DFT results

1. 9R-BaGeO3: LDA CBM effective mass 0.32 mₑ